{"compound": "NiAuAgIn2", "space_group": "P3m1, #156", "system": "neutral silver-on-gold antisite (AgAu), periodic cell with 30 atoms", "method": "PBEsol", "density of states within about 0.4 eV of the Fermi level [states/eV per atom]": 0.488}
{"compound": "ScHf2Fe9", "space_group": "R-3m, #166", "system": "neutral hafnium monovacancy (VHf), periodic cell with 36 atoms", "method": "r2SCAN", "density of states within about 0.4 eV of the Fermi level [states/eV per atom]": 0.643, "spin polarisation near the Fermi level [%]": -42.32, "net spin moment of the cell [μB]": 57.33, "largest spin moment on one atom [μB]": 2.689}
{"compound": "La2IrIn8", "space_group": "Cmmm", "system": "Hf substituting for La, 1 in 6", "method": "HSE06", "density of states within about 0.4 eV of the Fermi level [states/eV per atom]": 0.325}
{"compound": "AuSbTe2", "space_group": "Cmmm, #65", "system": "neutral gold self-interstitial (Au_i), periodic cell with 32 atoms", "method": "rev-vdW-DF2", "density of states within about 0.4 eV of the Fermi level [states/eV per atom]": 0.491}
{"compound": "ZrTi2VN4", "space_group": "F222, #22", "system": "neutral titanium monovacancy (v_Ti) (site 1 of 2), periodic cell with 32 atoms", "method": "PBEsol", "density of states within about 0.4 eV of the Fermi level [states/eV per atom]": 0.423, "net spin moment of the cell [μB]": 0.000, "largest spin moment on one atom [μB]": 0.000}
{"compound": "HfCoPdIn", "space_group": "F-43m, #216", "system": "nickel replacing palladium (NiPd), 1 out of 8", "method": "r2SCAN", "density of states within about 0.4 eV of the Fermi level [states/eV per atom]": 0.423, "net spin moment of the cell [μB]": 12.48, "largest spin moment on one atom [μB]": 1.618}
{"compound": "TaNb3Co8", "space_group": "P3m1", "method": "r2SCAN", "density of states within about 0.4 eV of the Fermi level [states/eV per atom]": 1.156, "spin polarisation near the Fermi level [%]": -18.77, "largest spin moment on one atom [μB]": 1.794}
{"compound": "4Hb-tantalum(IV) sulfide", "space_group": "P63/mmc, #194", "method": "optB88-vdW", "density of states within about 0.4 eV of the Fermi level [states/eV per atom]": 0.535}